DFT results

Q: What does optB88-vdW//r2SCAN+rVV10 give for the reaction O-H* + Ru(dmpd)2 → O-Ru(dmpd)* + Hdmpd (Ru(dmpd)2 = bis(2,4-dimethylpentadienyl)ruthenium) on amorphous SiO2 with 4.1 OH/nm² (1.45 nm² surface unit cell) (remark: r2SCAN+rVV10 missed its lab check on barriers; a higher saddle may lie on the way; a lower path may exist; one patch of a glass that a learned potential made; the saddle may be that of another motion; the slab has a lower form)?
A: The activation barrier relative to the adsorbed state is 1.24 eV and the transition-state energy relative to the separated reactants is -0.27 eV.

Q: What does HSE06-D3(BJ)//r2SCAN+rVV10 give for the etch step CHF3(g) → CF2 (near the surface, with no covalent bond to it) + F (on 1 Hf) + H (on 1 O) (CHF3 breaking its C-F bond) on bare monoclinic HfO2(-111) (1.31 nm² cell) (remark: not checked against measurements; a lower path may exist)?
A: The Ea from the adsorbed state is 1.15 eV, the transition-state energy relative to the separated reactants is 0.55 eV, the reverse activation barrier, Ea,rev is 0.21 eV and the max_(i<j) (Ej − Ei) along the reaction path is 1.15 eV.

Task: estimate the rev-vdW-DF2//r2SCAN+rVV10 result for the etch step (*N)2(*NH)TiF + HF(g) + H2O(g) → (*N)2TiF2···*NH2 + H2O(g) (HF adding across the Ti-N back bond (to *NH), with H2O as the proton's relay; Ti in place of the reacting Si atom) on β-Si3N4(0001) surface with 6.0 NH2 groups and 6.0 NH groups per nm² (1.50 nm² supercell) (remark: r2SCAN+rVV10 missed its lab check on barriers; a lower path may exist).
Answer: Ea (from the adsorbed state) 0.83 eV, transition-state energy relative to the separated reactants -0.38 eV and reverse activation energy relative to the adsorbed products 0.76 eV

Q: What does rev-vdW-DF2//r2SCAN+rVV10 give for the reaction H2S(g) → SH* + H* (dissociative adsorption) at two bonded surface atoms (bare Ge and bare Ge) on Ge(110) surface with all other surface sites capped by H (surface cell area 1.36 nm²) (remark: r2SCAN+rVV10 missed its lab check on barriers)?
A: The Ea from the adsorbed state is 0.51 eV, the transition-state energy relative to the separated reactants is -0.11 eV and the barrier for the reverse reaction is 1.34 eV.

Task: estimate the ωB97M-V//r2SCAN+rVV10 result for the reaction O-H* + BuCN → O-(BuCN·H)* (BuCN = pentanenitrile) on amorphous Al2O3 with 7.2 OH/nm² (1.11 nm² surface unit cell) (remark: r2SCAN+rVV10 missed its lab check on barriers; a higher saddle may lie on the way; one patch of a glass that a learned potential made; the slab has a lower form).
Answer: activation barrier relative to the adsorbed state 1.68 eV and transition-state energy relative to the separated reactants 0.48 eV

Task: estimate the rev-vdW-DF2//r2SCAN+rVV10 result for the reaction NH3(g) → NH2* + H* (dissociative adsorption; NH2 goes to the Ga atom and H to the N atom) at two bonded surface atoms (bare Ga and bare N) on clean (10-10) face of GaN (surface cell area 1.32 nm²) (remark: r2SCAN+rVV10 missed its lab check on barriers).
Answer: Ea from the adsorbed state 0.83 eV and transition-state energy relative to the separated reactants -0.68 eV

Q: What does HSE06-D3(BJ)//r2SCAN+rVV10 give for the etch step (*Ge)(*GeH)(*Si)Si(OH) + H2O(g) + H2O(g) → (*Ge)(*GeH)Si(OH)2 + *SiH + H2O(g) (H2O breaking the Si-Si back bond, with a second H2O as the proton's relay) on dimerized Si0.5Ge0.5(100) with OH at the Si end and H at the Ge end of each dimer, on alternating sides of the row (central Si, starting bonds to O/Si/Ge/Ge = 1.66/2.36/2.40/2.47 Å, dissociation of the 2.36 Å bond, 1.22 nm² per cell) (remark: r2SCAN+rVV10 missed its lab check on barriers; one random arrangement of the alloy)?
A: The Ea (from the adsorbed state) is 1.85 eV, the transition-state energy relative to the separated reactants is 0.57 eV and the reverse activation energy relative to the adsorbed products is 1.46 eV.

Q: What does r2SCAN+rVV10 give for the reaction Si-H* + HfCp2Me2 → Si-Me* + HfH(C5H5)2Me (HfCp2Me2 = bis(cyclopentadienyl)dimethylhafnium) on H-capped silicon (100)-(2×1) surface, one H on each atom of the dimers (1.18 nm² surface unit cell) (remark: this method missed its lab check on barriers)?
A: The activation barrier relative to the adsorbed state is 1.10 eV and the transition-state energy relative to the separated reactants is 0.58 eV.